First-principles data

Q: What does DD-PBE0 give for missing oxygen atom in a low-density amorphous InGaZnO4 network of 4.75 g/cm³ (model 5 (168 atoms/cell)) (remark: a learned potential made the glass; not checked against measurements; corrected for the glass's own relaxation)?
A: The long-range migration barrier from the deepest site (charge +2) is 1.51 eV.